Formula	Space group	Functional	Calculated density [g/cm^3]	Cohesive energy per atom [eV per atom]
SrSnV2WO11	Pc	r2SCAN	4.73	5.86